- gaseous VO(OEt)3, name: triethoxooxovanadium: B2GP-PLYP-D3(BJ)//ωB97X-D3(BJ) (remark: not checked against measurements) adiabatic ionization potential 9.17 eV, vertical electron affinity -0.35 eV, adiabatic electron affinity (AEA) 0.84 eV, VDE of the anion 1.61 eV